DFT results

compound & functional & remark & result \\
\hline
a single Ir adatom at an A step (with a square microfacet) of Co(0001) & transition-state theory on RPBE & the same calculation in r2SCAN+rVV10 missed its lab check on barriers; the prefactor is assumed, and may be tenfold off; only a scale, as the barrier is under 3 kT & step-edge exchange rate per path for adatom descent at 400 °C 1.6e+11 s⁻¹ \\
single cobalt adatom at the B-type step edge, with its triangular microfacet, on platinum (111) & transition-state theory on PBEsol & the same calculation in r2SCAN+rVV10 missed its lab check on barriers; the prefactor is assumed, and may be tenfold off & step-edge exchange rate per path for adatom descent at 25 °C 4400 s⁻¹; step-edge exchange rate per path for adatom descent at 100 °C 270000 s⁻¹; step-edge exchange rate per path for adatom descent at 250 °C 2.8e+07 s⁻¹; step-edge exchange rate per path for adatom descent at 400 °C 3.8e+08 s⁻¹ \\
single ruthenium adatom at the B-type step edge, with its triangular microfacet, on rhodium (111) & transition-state theory on r²SCAN+rVV10 with PBEsol's prefactor & this method missed its lab check on barriers; the adatom is metastable, as it's lower once it enters or rearranges the surface; the program warned about an electronic state; functionals disagree on its spin; the slab's magnetism may be an artefact; the prefactor is assumed, and may be tenfold off; only a scale, as the barrier is under 3 kT & step-edge exchange rate per path for adatom descent at 25 °C 2.5e+11 s⁻¹; step-edge exchange rate per path for adatom descent at 100 °C 4e+11 s⁻¹; step-edge exchange rate per path for adatom descent at 250 °C 6.8e+11 s⁻¹; step-edge exchange rate per path for adatom descent at 400 °C 9.2e+11 s⁻¹ \\
single molybdenum adatom at a close-packed step of Cu(100) & transition-state theory on RPBE with r²SCAN+rVV10's prefactor & the same calculation in r2SCAN+rVV10 missed its lab check on barriers; the adatom is metastable, as it's lower once it enters or rearranges the surface; the prefactor is assumed, and may be tenfold off & step-edge exchange rate per path for adatom descent at 25 °C 370000 s⁻¹; step-edge exchange rate per path for adatom descent at 100 °C 8.7e+06 s⁻¹; step-edge exchange rate per path for adatom descent at 250 °C 3.3e+08 s⁻¹; step-edge exchange rate per path for adatom descent at 400 °C 2.4e+09 s⁻¹ \\
single molybdenum adatom at the B-type step edge, with its triangular microfacet, on iridium (111) & transition-state theory on r²SCAN+rVV10 & this method missed its lab check on barriers; the prefactor is assumed, and may be tenfold off & step-edge exchange rate per path for adatom descent at 25 °C 2.2e+07 s⁻¹; step-edge exchange rate per path for adatom descent at 100 °C 2.4e+08 s⁻¹; step-edge exchange rate per path for adatom descent at 250 °C 3.8e+09 s⁻¹; step-edge exchange rate per path for adatom descent at 400 °C 1.8e+10 s⁻¹ \\
Ru adatom on Ru(0001) at a B step with a triangular microfacet and W at every third edge site & transition-state theory on r²SCAN+rVV10 with PBEsol's prefactor & this method missed its lab check on barriers; the slab's magnetism may be an artefact; the added element's arrangement is assumed; the prefactor is assumed, and may be tenfold off & step-edge exchange rate per path for adatom descent at 25 °C 0.024 s⁻¹; step-edge exchange rate per path for adatom descent at 100 °C 17 s⁻¹; step-edge exchange rate per path for adatom descent at 250 °C 31000 s⁻¹; step-edge exchange rate per path for adatom descent at 400 °C 1.9e+06 s⁻¹ \\